Within PBEsol, CsCl-type AuLi (on the lattice of AuZn) is found to have a mean distance to the closest neighbouring atom of 2.714 Å and an average distance from the Li site to its 8 nearest neighbors of 2.714 Å.
Within PBEsol, PtAu (space group P4/mmm) (+1% biaxial strain in the (110) plane, other dimensions held) is found to have a mean distance to the closest neighbouring atom of 2.826 Å, a minimum distance from Au to its nearest neighbors of 2.826 Å and a maximum first-shell Au–neighbour separation r_max of 2.860 Å.
Within LDA, Li₂TiMoO₆ (space group R3̄) (on the lattice of Li2HfMoO6) is found to have a mean distance to the closest neighbouring atom of 1.951 Å and an average distance from the Ti site to its 6 nearest neighbors of 1.973 Å.
Within PBE, In2Al3BN6 (space group Cm) (on the lattice of Ga2Al3BN6) is found to have a mean distance to the closest neighbouring atom of 1.781 Å and an average distance from the In site to its 4 nearest neighbors of 2.053 Å.
In₂ScAlO₆ (space group Cm) (-3% uniaxial strain along [100], other dimensions held) was studied in PBE, where its mean distance to the closest neighbouring atom equals 1.977 Å, its minimum distance from Al to its nearest neighbors equals 1.803 Å and its maximum first-shell Al–neighbour separation r_max equals 2.220 Å.
Magnéli phase V₅O₉ (+2.4% biaxial strain in the (001) plane, other dimensions held) was studied in PBEsol, where its mean distance to the closest neighbouring atom equals 1.889 Å, its minimum distance from V to its nearest neighbors equals 1.815 Å and its maximum first-shell V–neighbour separation r_max equals 2.142 Å.
Ag3Zn3AlSn (space group Pm) (on the lattice of Ag3Zn3InSn) was studied in PBEsol, where its mean distance to the closest neighbouring atom equals 2.745 Å and its average distance from the Al site to its 10 nearest neighbors equals 2.987 Å.
Rb₃CuO₂ (space group P2₁/c) (+2.25% shear strain between [100] and [010]) was studied in PBEsol, where its mean distance to the closest neighbouring atom equals 2.291 Å, its minimum distance from Cu to its nearest neighbors equals 1.794 Å and its maximum first-shell Cu–neighbour separation r_max equals 1.798 Å.
Hf4ZrW3C8 (space group Cm) (+2.4% biaxial strain in the (001) plane, other dimensions held) was studied in PBEsol, where its mean distance to the closest neighbouring atom equals 2.238 Å, its minimum distance from W to its nearest neighbors equals 2.154 Å and its maximum first-shell W–neighbour separation r_max equals 2.394 Å.
Within LDA, Ca₂FeCoO₆ (space group Fm3̄m) (on the lattice of Sr2FeCoO6) is found to have a mean distance to the closest neighbouring atom of 2.021 Å and an average distance from the Ca site to its 12 nearest neighbors of 2.643 Å.
spinel MnRh₂O₄ (+4.5% shear strain between [001] and [110]) was studied in PBE, where its mean distance to the closest neighbouring atom equals 2.050 Å, its minimum distance from O to its nearest neighbors equals 2.037 Å and its maximum first-shell O–neighbour separation r_max equals 2.077 Å.
Ni₆SbTe₂ (space group I4mm) (+3.38% shear strain between [001] and [100]) was studied in PBEsol, where its mean distance to the closest neighbouring atom equals 2.506 Å, its minimum distance from Te to its nearest neighbors equals 2.451 Å and its maximum first-shell Te–neighbour separation r_max equals 2.673 Å.
Sn₂NF (space group Pmn2₁) (-3% uniaxial strain along [100], other dimensions held) was studied in rev-vdW-DF2, where its mean distance to the closest neighbouring atom equals 2.240 Å, its minimum distance from F to its nearest neighbors equals 2.316 Å and its maximum first-shell F–neighbour separation r_max equals 2.316 Å.
Sr₂HfPbO₆ (space group Fm3̄m) (on the lattice of Sr2TiPbO6) was studied in r²SCAN, where its mean distance to the closest neighbouring atom equals 2.182 Å and its average distance from the Hf site to its 6 nearest neighbors equals 1.998 Å.
Ti₂HfMoC₄ (space group P2/m) (+3.6% uniaxial strain along [001], other dimensions held) was studied in PBE, where its mean distance to the closest neighbouring atom equals 2.213 Å, its minimum distance from Mo to its nearest neighbors equals 2.220 Å and its maximum first-shell Mo–neighbour separation r_max equals 2.247 Å.
ordered Cs₀.₅Rb₀.₅AlCl₃ (space group F4̄3m) (on the lattice of CsRbTl2Cl6) was studied in r²SCAN, where its mean distance to the closest neighbouring atom equals 2.775 Å and its average distance from the Al site to its 6 nearest neighbors equals 2.783 Å.
ordered In₀.₆Ga₀.₄P (space group R3m) (-4.5% biaxial strain in the (0001) plane, other dimensions held) was studied in PBEsol, where its mean distance to the closest neighbouring atom equals 2.364 Å, its minimum distance from In to its nearest neighbors equals 2.437 Å and its maximum first-shell In–neighbour separation r_max equals 2.487 Å.
ordered Ge₀.₀₆₂₅Si₀.₉₃₇₅ (space group Amm2) (+1.5% biaxial strain in the (010) plane, other dimensions held) was studied in r²SCAN, where its mean distance to the closest neighbouring atom equals 2.374 Å, its minimum distance from Ge to its nearest neighbors equals 2.410 Å and its maximum first-shell Ge–neighbour separation r_max equals 2.423 Å.
Within r²SCAN, Ti₈Al₄CN₃ (space group P3̄m1) (+2% biaxial strain in the (0001) plane, other dimensions held) is found to have a mean distance to the closest neighbouring atom of 2.295 Å, a minimum distance from C to its nearest neighbors of 2.112 Å and a maximum first-shell C–neighbour separation r_max of 2.112 Å.
Within PBEsol, LuYOsMg (space group F-43m) (+1.6% uniaxial strain along [110], other dimensions held) is found to have a mean distance to the closest neighbouring atom of 2.989 Å, a minimum distance from Os to its nearest neighbors of 2.984 Å and a maximum first-shell Os–neighbour separation r_max of 3.035 Å.
InGaAlP₃ (space group P3m1) (+2.4% shear strain between [1-100] and [0001]) was studied in PBE, where its mean distance to the closest neighbouring atom equals 2.405 Å, its minimum distance from P to its nearest neighbors equals 2.374 Å and its maximum first-shell P–neighbour separation r_max equals 2.578 Å.
KAgBr₂ (space group P3̄m1) (+1.5% biaxial strain in the (0001) plane, other dimensions held) was studied in PBEsol, where its mean distance to the closest neighbouring atom equals 2.989 Å, its minimum distance from K to its nearest neighbors equals 3.267 Å and its maximum first-shell K–neighbour separation r_max equals 3.617 Å.
V₂O₅ (space group Cmmm) (on the lattice of Ta2O5) was studied in PBEsol, where its mean distance to the closest neighbouring atom equals 1.896 Å and its average distance from the V site to its 6 nearest neighbors equals 2.006 Å.
Within r²SCAN, K₂PtC₂ (space group P3̄m1) (+3% uniaxial strain along [11-20], other dimensions held) is found to have a mean distance to the closest neighbouring atom of 2.111 Å, a minimum distance from K to its nearest neighbors of 3.027 Å and a maximum first-shell K–neighbour separation r_max of 3.069 Å.
WMoIrAg (space group Pmm2) (+1.6% uniaxial strain along [100], other dimensions held) was studied in LDA, where its mean distance to the closest neighbouring atom equals 2.741 Å, its minimum distance from Mo to its nearest neighbors equals 2.736 Å and its maximum first-shell Mo–neighbour separation r_max equals 2.834 Å.
Li2VNbO6 (space group P4/m) (on the lattice of Li2TaNbO6) was studied in r²SCAN, where its mean distance to the closest neighbouring atom equals 2.024 Å and its average distance from the V site to its 6 nearest neighbors equals 1.914 Å.
Within r²SCAN, ordered CdTe₀.₅Se₀.₅ (space group P4̄m2) (-3.6% biaxial strain in the (110) plane, other dimensions held) is found to have a mean distance to the closest neighbouring atom of 2.651 Å, a minimum distance from Se to its nearest neighbors of 2.619 Å and a maximum first-shell Se–neighbour separation r_max of 2.619 Å.
Within PBEsol, Sc₂In₃GaN₆ (space group Cm) (+2.4% biaxial strain in the (001) plane, other dimensions held) is found to have a mean distance to the closest neighbouring atom of 2.207 Å, a minimum distance from N to its nearest neighbors of 2.155 Å and a maximum first-shell N–neighbour separation r_max of 2.498 Å.
alpha-Ge₃N₄ (+3% biaxial strain in the (11-20) plane, other dimensions held) was studied in PBEsol, where its mean distance to the closest neighbouring atom equals 1.866 Å, its minimum distance from N to its nearest neighbors equals 1.859 Å and its maximum first-shell N–neighbour separation r_max equals 1.892 Å.
Within PBE, Mg₁₀TlGa (space group C2) (-4.5% biaxial strain in the (001) plane, other dimensions held) is found to have a mean distance to the closest neighbouring atom of 3.003 Å, a minimum distance from Ga to its nearest neighbors of 2.981 Å and a maximum first-shell Ga–neighbour separation r_max of 3.117 Å.
Within PBEsol, hexagonal La₂O₃ (+2.25% shear strain between [1-100] and [11-20]) is found to have a mean distance to the closest neighbouring atom of 2.411 Å, a minimum distance from O to its nearest neighbors of 2.347 Å and a maximum first-shell O–neighbour separation r_max of 2.728 Å.
Within PBEsol, ordered Hf₀.₅Zr₀.₅S₂ (space group P4̄m2) (on the lattice of HfVS4) is found to have a mean distance to the closest neighbouring atom of 2.472 Å and an average distance from the Zr site to its 8 nearest neighbors of 2.609 Å.